Computed values

With DFT (LDA), we obtain for FeLi₄As₂ in Immm a net spin moment of 0.4 μB/atom.
Calculations on Sc₆AsN₅ in P31m (+1% biaxial strain parallel to (0001), zero out-of-plane strain) with SOGGA yield a strain energy per atom of 2.718 meV per atom and a half-trace of the in-plane stress tensor (compression negative) of 2.984 GPa.
With DFT-PBEsol, we obtain for Eu4Sn3S2Te5 in Cm a theoretical density of 6.614 g/cm^3, an avg. NN distance r_NN of 3.003 angstrom, an a-axis length of 19.16 angstrom, a b lattice parameter of 4.353 angstrom, a c-axis length of 10.81 angstrom and a conventional unit cell angle β of 111.9 degrees.
Calculations on Co3Pt in P-6m2 with DFT (r2SCAN) yield a net spin moment of 1.5 μB/atom.
Calculations on Ga₄CuCo₅ in P4/mmm with PET-OMat-S (machine-learned potential) yield a bulk modulus of 172 GPa.
Calculations on Cu₅Ni₃ in P4mm with PET-OMat-S (machine-learned potential) yield a G_Hill of 65.76 GPa, a polycrystalline Young's modulus (Hill) of 174.2 GPa, an elastic constant C11 of 214.2 GPa, an elastic constant C12 of 139.4 GPa, an elastic constant C13 of 142.2 GPa and an elastic constant C33 of 210.6 GPa.
Calculations on Cu₆TiY₂ in P6/mmm with DFT-PBEsol yield an enthalpy of formation of -0.1 eV atom⁻¹.
Measurements on Kr (solid, Fm-3m) find a band gap of 11.61 eV. Calculations on Kr in R-3m with DD-RSH-CAM yield a theoretical smallest valence-to-conduction band gap at the same k-point of 12.58 eV.
Calculations on NiIrMnV in Pmmm with PBEsol+DMFT yield a theoretical band gap of 0.0 eV.
With HSE03, we obtain for CuGd₂O₄ in I4/mmm a net spin moment of 2.0 μB/atom.
Calculations on ordered In₀.₆Al₀.₄P in R3m with DFT-PBEsol yield an elastic constant C13 of 41.70 GPa, an elastic constant C33 of 140.7 GPa, an elastic constant C44 of 32.06 GPa, a median energy of optical transitions of 4.226 eV, a polycrystalline Poisson's ratio ν (Hill average) of 0.288 and a H_V (empirical estimate) of 5.533 GPa.
With hybrid DFT (HSE06), we obtain for In₂AgAu₂Co in R3m (lattice fixed to that of PdAu₂AgIn₂) a N(E) within ~0.2 eV of E_F of 0.389 states/eV per atom, a spin polarization P close to the Fermi level of -26.66 % and a maximum local spin moment of 2.596 Bohr magnetons.
Calculations on CsGeSbI₆ in P3̄1m with DFT-PBEsol yield an effective mass of electrons of 0.89 m0.
Calculations on GaMn₆Ge in P4/mmm with DFT-PBEsol (remark: not the ground state) yield a lowest q = 0 optical phonon frequency ν_opt (minus sign if imaginary) of 122.7 1/cm.
With DFT-PBEsol, we obtain for Al₂Mn₆BC in R3̄m a cell volume per atom of 11 Å³/atom.
With HISS, we obtain for CsHS in P2₁/m (remark: doubtful) a directionally averaged hole effective mass (harmonic mean) of 1.360 m0.
With DFT (r2SCAN), we obtain for V4AuAlGe2 in P-6m2 an enthalpy of formation of 0.0 eV atom⁻¹.
With DFT (r2SCAN), we obtain for ordered In₀.₅Ga₀.₅BAs₂ in P1 a cell volume per atom of 19 Å³/atom.
Calculations on Y₅N in R3̄m with DFT-PBEsol yield a N(E) within ~0.2 eV of E_F of 1.031 states/eV per atom, a G_Hill of 27.82 GPa, a polycrystalline Young's modulus (Hill) of 71.59 GPa, an elastic constant C11 of 115.8 GPa, an elastic constant C12 of 40.50 GPa and an elastic constant C13 of 19.21 GPa.
Calculations on Ni₄MnY in F4̄3m with DFT-PBEsol yield a N(E) within ~0.2 eV of E_F of 0.816 states/eV per atom, a spin polarization P close to the Fermi level of -48.59 % and a maximum local spin moment of 3.796 Bohr magnetons.
Calculations on ordered Cs₀.₅Rb₀.₅ZnSb₀.₅P₀.₅ in P3̄m1 with DFT (r2SCAN) yield a cell volume per atom of 31 Å³/atom.
Calculations on MnRuPt2Ni2 in P2/m with PET-OMat-S (machine-learned potential) yield a bulk modulus of 164 GPa.
Calculations on ordered Rb₀.₅K₀.₅Co₂Te₂ in C2/m (FM ordering) with DFT-PBEsol yield a cell volume per atom of 23 Å³/atom.
With DFT (r2SCAN), we obtain for Cr2Pt9Cu in I4/mmm (I4/mmm order with 67% unlike pairs) a N(E) within ~0.4 eV of E_F of 1.014 states/eV per atom, a spin polarization P close to the Fermi level of 27.19 % and a maximum local spin moment of 3.085 Bohr magnetons.
Calculations on Ga₄CuIr₃La₂ in P4̄m2 with optPBE-vdW yield an enthalpy of formation of -0.7 eV atom⁻¹.
With PBEsol+DMFT, we obtain for TaRuNi₂O₆ in R3 a theoretical band gap of 0.9 eV.
Calculations on In2Ga2N3As in P3m1 (+1.6% uniaxial strain along [0001]) with DFT-PBEsol yield a N(E) within ~0.2 eV of E_F of 0.099 states/eV per atom, a strain energy per atom of 2.030 meV per atom and an applied uniaxial stress (σ > 0 for tension) of 2.672 GPa.
Calculations on Cu2Ni2TeO6 in C2/m with DFT-PBEsol yield a theoretical density of 6.422 g/cm^3, an avg. NN distance r_NN of 2.021 angstrom, an a-axis length of 5.394 angstrom, a b lattice parameter of 8.809 angstrom, a c-axis length of 5.370 angstrom and a conventional unit cell angle β of 108.4 degrees.
With DFT (r2SCAN), we obtain for NiCo₂Fe in I4̄m2 ((001) biaxial strain, ε = -1.6%) a N(E) within ~0.2 eV of E_F of 0.717 states/eV per atom, a ⟨v_F⟩ of 3.975 10⁵ m/s, a spin polarization P close to the Fermi level of -64.08 %, a maximum local spin moment of 2.933 Bohr magnetons, an orbital magnetic moment of the most magnetic element of 0.052 Bohr magnetons and a strain energy per atom of 2.740 meV per atom.
Calculations on C₈H₆CrSe₄ in P1̄ with rVV10 yield a lowest q = 0 optical phonon frequency ν_opt (minus sign if imaginary) of 26.05 1/cm.
Calculations on TiVO4 in I41md with DFT-PBEsol yield a net spin moment of 0.2 μB/atom.
Calculations on Cu₈CoTi₇ in Pmm2 (uniaxial strain ε = +3% along [001]) with MACE-MPA-0 (machine-learned potential) yield a strain energy per atom of 3.143 meV per atom and an applied uniaxial stress (σ > 0 for tension) of 2.243 GPa.